formula	symmetry	functional	result
Zn2Ir3Sr	P6/mmm, #191	r²SCAN	electronic DOS at the Fermi energy 0.87 per eV per atom
SnHgLi2F8	Cmmm, #65	r2SCAN shifted to the HSE06 gap	direct-transition absorption onset at α = 1 × 10⁴ cm⁻¹ 5.53 eV; calculated absorption threshold measured from the band-gap energy 0.72 eV; direct-transition absorption onset at α = 10 × 10⁴ cm⁻¹ 6.91 eV; direct optical absorption coefficient α at λ = 589 nm 0.00 per μm; theoretical maximum power conversion efficiency of a 0.5 μm thick solar cell from direct absorption 0.0 %
CrHoO4	I4_1/a, #88	r2SCAN+U	ΔHf -2.81 eV per atom
Pd7Ni5	C2/m, #12	r²SCAN	plasma frequency 5.40 eV; RMS Fermi velocity 4.39 ×10⁵ m/s; electrical resistivity times electron MFP 9.83 ×10⁻¹⁶ Ω m²; lowest Drude plasma frequency 4.96 eV; largest intraband plasma frequency 6.13 eV; ρ × λ (best axis) 7.17 ×10⁻¹⁶ Ω m²